With r2SCAN+rVV10, we obtain for an O atom (bonded to C, and to 2 Ru of the surface) of intact adsorbed butanal on pristine Ru(0001) (adsorption density 0.99 nm⁻²) a r(O-C) of 1.35 Å, a shortest O(adsorbate)–Ru(surface) bond length of 2.12 Å, a length of the longest bond from oxygen to surface ruthenium of 2.28 Å and a vertical position with respect to the top non-H surface atom prior to adsorption of 1.8 Å.
With r²SCAN, we obtain for an O atom (bonded to 1 Ga and 2 Zn; 2.89 Å from the defect) at an O vacancy holding one H (charge -1; as H on metal; the missing O was bonded to 2 In and 1 Ga; nearest metals Ga at 1.7 Å, In at 1.9 Å, Ga at 3.3 Å, Zn at 3.6 Å and In at 3.7 Å) in low-density a-InGaZnO₄ (ρ = 4.75 g/cm³) (remark: not checked against measurements; a learned potential made the glass; it may ionize in a larger cell; metals trap two of the electrons, and in HSE06 such forms are almost never as stable as charge +1; without the cell's charged background, about 0.2 eV higher per unit of positive charge; with the core hole its sign may differ) an initial-state chemical shift of the O 1s binding energy from its mean in the defect-free film of -0.23 eV and a change in the atom's initial-state O 1s binding energy on introducing the defect of -0.06 eV.
Calculations on interstitial In in low-density vitreous SiO₂ (Fermi level in the centre of the gap) with r²SCAN (remark: not checked against measurements; the glass is a bond-switching model) yield a thermodynamically stable charge state of 1 e.
With HSE06 on r2SCAN geometries, we obtain for a recoiling Si atom in Si3N4 (β-Si3N4 structure, bonded to 4 N, 182-atom cell at 0 K, kicked along [0.18 -0.36 0.18 -1], 49° from pointing at a bonded neighbour, on a line that passes 0.8 Å from the Si atom 4.1 Å ahead, one trajectory after a recoil of 67.5 eV) (remark: not checked against measurements) a total formation energy of the relaxed residual defects of 9.50 eV.
With r2SCAN ΔSCF on HSE06 geometries, we obtain for a Zn atom (bonded to 3 O at 1.86 to 2.05 Å; 2.5 Å from the defect's centre; 1.9 Å into the amorphous In3GaZn2O8 from the interface) at an O vacancy with added F (charge +1; 2.6 Å into the amorphous In3GaZn2O8 from the interface) in a stack of amorphous Al₂O₃ film on amorphous In₃GaZn₂O₈ (remark: atoms' shifts narrowly missed their lab check; one small model of the interface) a XPS binding-energy shift of Zn 2p from the same atom's defect-free value of 0.68 eV.
Calculations on a free-standing (001) film of 6 cation layers cut from tetragonal (P42/nmc) HfO2 (indexed on a 3.6 × 3.6 × 5.2 Å cell, with 1 × (O added as a peroxide) on each face per 25 Å² cell) with r2SCAN+rVV10 (remark: not checked against measurements; it may have no barrier to the lower form; only metastable) yield an average M–O_2c bond length at the higher-vacuum-level surface of 2.01 Å, a mean QTAIM charge of O coordinated by 2 cations at the surface with the higher vacuum level of -1.22 e, an average M–O_4c bond length at the higher-vacuum-level surface of 2.21 Å, a mean QTAIM charge of O coordinated by 4 cations at the surface with the higher vacuum level of -1.32 e, a mean bond length of peroxide O bound to 2 cations (at the face with the higher vacuum level) of 2.20 Å and a mean Bader charge of peroxide O bound to 2 cations (at the face with the higher vacuum level) of -0.69 e.
With r2SCAN ΔSCF, we obtain for an In atom (neighbours O at 2.12, 2.13, 2.16, 2.18 and 2.34 Å; H at 1.98 Å; nearest metal In at 3.16 Å; 1.98 Å from the defect) at interstitial H (charge -1; as H on metal; nearest metals In at 2.0 Å, In at 2.0 Å, In at 2.7 Å, In at 3.1 Å and In at 3.2 Å) in amorphous In-Zn mixed oxide with a molar In-to-Zn ratio of 5:1 (remark: not checked against measurements; a learned potential made the glass; usually not the lowest form at this charge; includes a lasting rearrangement of the glass; without the cell's charged background, about 0.2 eV higher per unit of positive charge) a XPS chemical shift ΔEb of the In 3d level relative to its mean in the defect-free film of 0.10 eV.
With HSE06-D3(BJ)//r2SCAN+rVV10 with a ωB97M-V cluster correction, we obtain for the etch step (*Si)CF3 → *SiF + CF2(g) (CF2 leaving; once the site has reacted with 2 F2; C in place of the reacting Si atom) on F-Si(100) surface (2×1, 1 F on each dimer atom) (cell area 1.18 nm²) (remark: r2SCAN+rVV10 missed its lab check on barriers; a lower path may exist; other bonds change too; the saddle covers only part of the step) a reaction barrier height of 1.49 eV and an overall barrier height (greatest energy of any state above any preceding one, desorption steps included) of 1.58 eV.
With rev-vdW-DF2, we obtain for the transition state for diffusion of N into the stepped Ir(211) surface (N areal density 1.4 × 10¹⁴ cm⁻², lowest-energy subsurface site no deeper than 2.15 Å ↔ lowest-energy site at 2.15–4.3 Å depth) a frequency ν of the softer of the two N vibrations perpendicular to the diffusion path, host held fixed of 679 cm⁻¹ and a frozen-host vibration frequency of the nitrogen atom for the harder of its two modes transverse to the path of 836 cm⁻¹.
Calculations on HF adsorbed on F-precovered Mo(321) with 10.8 F atoms per nm² (supercell area of 1.11 nm²) with RPBE//rev-vdW-DF2 (remark: the same calculation in rev-vdW-DF2 missed its lab check on clean surfaces) yield an adsorption energy, with more negative values meaning stronger binding of 0.01 eV.
With BEEF-vdW on rescaled rev-vdW-DF2 geometries, we obtain for the CoSi(100) slab with one Cu atom substituted at the Si site 0.6 Å below its Co/Si-terminated surface (remark: the same calculation in rev-vdW-DF2 missed its lab check on pure metals; the clean slab may be magnetic) a ΔE_sub (Cu from Cu(s), Si to Si(s)) of 1.51 eV.
With r²SCAN, we obtain for interstitial Pt in B-Ta₂O₅ (remark: the spin is unsure; a lower state may be missing) a local magnetic moment on the Pt atom in charge state +5, within its PAW sphere of 0.31 μB.